First-principles data

GeBi₂S₂Te₂, ultrathin sheet, uniaxially strained in-plane by +3.2%, normal to a shortest lattice vector, remaining dimensions unchanged by HSE06 (remark: doubtful) → CBM depth below vacuum 4.77 eV
WSeTe, ultrathin sheet by PBEsol → CBM depth below vacuum 3.44 eV
InS, ultrathin sheet, in the unit cell of InSe by SCAN → CBM depth below vacuum 4.89 eV
AuGaBr₄, ultrathin sheet, in the unit cell of AgGaBr₄ by HSE06 → CBM depth below vacuum 4.45 eV
GaTe, sheet, +6% biaxial strain in its plane by PBEsol → CBM depth below vacuum 4.54 eV
As2S3, sheet by PBE+D3(BJ) → CBM depth below vacuum 4.37 eV
WMo3S8, sheet, +4.5% uniaxial strain along a shortest lattice vector, other dimensions held by PBE → CBM depth below vacuum 4.56 eV
ordered GaTe₀.₅Se₀.₅, ultrathin sheet, -0.5% in-plane biaxial strain by PBE (remark: doubtful) → CBM depth below vacuum 4.27 eV